Simulation summary

tetragonal Y2GeS in I-42d (using the In2GeS cell parameters) was studied in DFT-PBEsol, where its lowest q = 0 optical phonon frequency ν_opt (minus sign if imaginary) equals -50.09 cm-1.
monoclinic Hg3Cd2STe4 in Cm was studied in PET-MAD-S 1.6+D3(BJ) (machine-learned potential), where its lowest q = 0 optical phonon frequency ν_opt (minus sign if imaginary) equals 16.37 cm-1.
Within DFT-PBEsol, BeHg3S4 in P-43m is found to have a lowest q = 0 optical phonon frequency ν_opt (minus sign if imaginary) of 26.60 cm-1 and a n_e − n_o of 0.000.
orthorhombic CuCsSe in Cmcm (under uniaxial strain of +2.4% in the [100] direction, other dimensions fixed) was studied in optPBE-vdW, where its lowest q = 0 optical phonon frequency ν_opt (minus sign if imaginary) equals 21.16 cm-1.